DFT results

scheelite-type RbOsO4 was studied in r²SCAN, where its net magnetization equals 0.00 μB/atom.
rhombohedral Sr3PbNiO6 (R-3c) was studied in r²SCAN+U, where its net magnetization equals 0.00 μB/atom.
CeNiUO6 (P-31c) was studied in r²SCAN+U, where its net magnetization equals 0.22 μB/atom.
Tl2NiF4 (I4/mmm) was studied in r²SCAN+U, where its net magnetization equals 0.00 μB/atom.
PbAm2Si2S8 (Cc) was studied in r²SCAN, where its net magnetization equals 0.92 μB/atom.
Within r²SCAN+rVV10, rhombohedral Cs3Gd2Cl9 (R-3c) is found to have a net magnetization of 0.00 μB/atom.
Within r²SCAN+U, rhombohedral Cs2LiCr3F12 (R-3m) is found to have a net magnetization of 0.50 μB/atom.
Within r²SCAN, rhombohedral Ca2Rh3Cu (R-3m) is found to have a net magnetization of 0.00 μB/atom.
Within r²SCAN+rVV10, monoclinic Ag3InCl8 (C2/m) is found to have a net magnetization of 0.06 μB/atom.
Within r²SCAN, tetragonal PaTcPO (P4/nmm) is found to have a net magnetization of 0.20 μB/atom.
rhombohedral Y4ScIn2 (R-3m) was studied in r²SCAN, where its net magnetization equals 0.40 μB/atom.
Na3Cr3NbS8 (R-3m) was studied in r²SCAN, where its net magnetization equals 0.53 μB/atom.
orthorhombic MnSbO4 (Cmmm) was studied in r²SCAN+U+rVV10, where its net magnetization equals 0.00 μB/atom.
Within r²SCAN, monoclinic Na2Li2RhO4 (C2/m) is found to have a net magnetization of 0.11 μB/atom.
cubic Ba4CuSb3O12 (Im-3m) was studied in r²SCAN, where its net magnetization equals 0.00 μB/atom.
monoclinic Ba(VO)2(PO4)2 (P21/c) was studied in r²SCAN+U, where its net magnetization equals 0.00 μB/atom.
Within r²SCAN+U, LiMnV(PO4)2F2 (P1) is found to have a net magnetization of 0.00 μB/atom.
Within r²SCAN, hexagonal Ti3RhPtIn3 (P-6) is found to have a net magnetization of 0.00 μB/atom.
rhombohedral AgMnCl3 (R-3) was studied in r²SCAN+U, where its net magnetization equals 0.00 μB/atom.
Within r²SCAN, triclinic La5Co2Au2 (P-1) is found to have a net magnetization of 0.00 μB/atom.
La2Rh3PtP4 (P-4m2) was studied in r²SCAN, where its net magnetization equals 0.00 μB/atom.
Within r²SCAN+U, CdFeF5 (C2/c) is found to have a net magnetization of 0.00 μB/atom.
tetragonal Cs2AgCdF6 (I4/mmm) was studied in r²SCAN, where its net magnetization equals 0.00 μB/atom.
monoclinic U3F12·H2O (Cm) was studied in r²SCAN+U, where its net magnetization equals 0.33 μB/atom.
Within r²SCAN+rVV10, monoclinic Na3Mn2UTe6 (C2/m) is found to have a net magnetization of 0.92 μB/atom.
Within r²SCAN+rVV10, monoclinic Rb2ZnNp2S6 (C2/m) is found to have a net magnetization of 0.00 μB/atom.
Within r²SCAN+U+rVV10, tetragonal Fr2NiBr5 (I4mm) is found to have a net magnetization of 0.12 μB/atom.
Within r²SCAN, rhombohedral NbFe3 (R-3m) is found to have a net magnetization of 1.52 μB/atom.
orthorhombic AgGa4Se7 (Pmn21) was studied in r²SCAN+rVV10, where its net magnetization equals 0.08 μB/atom.
Within r²SCAN+rVV10, monoclinic Zn2TcBr8 (C2/m) is found to have a net magnetization of 0.00 μB/atom.
Within r²SCAN+U, triclinic Sr16Co2Fe6Mo8O45 (P1) is found to have a net magnetization of 0.23 μB/atom.
Within r²SCAN, monoclinic Cu2SbF8 (C2/m) is found to have a net magnetization of 0.09 μB/atom.